DFT results

r2SCAN on HSE06 geometries predicts that a H–H defect pair (H_i–H_i) in hexagonal BN (at the measured lattice, charge +1, spin 1/2, about Cs symmetry, nucleus: B with 3 N at 1.44 to 1.45 Å, 3.03 Å from the atom with the most spin, mean of 2 alike) (remark: this charge is never the stable one) has a nuclear quadrupole coupling constant of ¹¹B of 3.69 MHz and a net spin within the atom's Voronoi cell of 0.002 electrons.